- hydrogenated amorphous SiCN with 39 atomic percent hydrogen (simulated as Si₃₆N₂₂C₂₈H₅₄), reaction Si-H + NH3 → Si-NH2 + H2 of one molecule with one Si-H bond, at one 1.49 Å bond picked for a low product, with the attacked Si bonded to 1 H, 2 N and 1 C, and the leaving H to 1 Si: r2SCAN+rVV10 (remark: the glass is a bond-switching model) zero-point shift in the energy of the molecular precursor state at the bond (free gas and empty glass as reference) 0.09 eV, change in zero-point energy on reaction, from the free gas and the empty glass to the reacted glass and the free by-product -0.18 eV
- solid Ir(C16H27)(C2H4)2 (C16H27 has SMILES Cc1c(C(C)C)c(C(C)C)[c-](C)c1C(C)C), molecular crystal, space group P21/c, 4 formula units per primitive cell, hypothetical packing copied from the Rh analogue: r2SCAN+rVV10//rev-vdW-DF2 (remark: the same calculation in rev-vdW-DF2 missed its lab check on differences between like compounds) E_sub (no ZPE or thermal corrections) 120.3 kJ mol⁻¹, heat of sublimation at 298 K (approximated as static energy − 2RT) 115.3 kJ mol⁻¹
- Mo(cyclo-CCHCHCHCH)(CO)₂(NO)* → Mo(CO)₂(NO)* + cyclo-CCHCHCHCH* on Mo(110): rev-vdW-DF2 (remark: the barrier may be far too high, as the path may not begin at the reactant's lowest pose; DFT didn't follow the whole path) transition-state Mo–C bond length for the bond being broken 2.36 Å, magnitude of the imaginary frequency at the transition state in the rigid-slab approximation 89 cm⁻¹, transition-state net Bader charge of the adsorbate -2.73 e, zero-point vibrational energy correction to the forward reaction barrier -0.02 eV
- a-In-Zn-O (cation ratio In:Zn = 2:1), H atom (neighbours In at 1.81 Å (which has 4 O), In at 2.02 Å (3 O); nearest O at 2.45 and 2.69 Å) at an O vacancy holding one H (charge 0; as H on metal; the missing O was bonded to 3 In; nearest metals In at 1.7 Å, Zn at 2.4 Å, In at 2.5 Å, Zn at 2.5 Å and Zn at 3.2 Å): HSE06 on r2SCAN geometries (remark: not checked against measurements; a learned potential made the glass; the structure isn't a minimum in HSE06; it may ionize in a larger cell; this form is never the stable one in HSE06) one-third of the trace of the ¹H hyperfine tensor 178 MHz, ¹H A-tensor principal value (smallest by absolute value) 177 MHz, ¹H hyperfine interaction along the principal axis of second-strongest coupling 178 MHz, principal hyperfine parameter Aii of ¹H (largest in magnitude) 181 MHz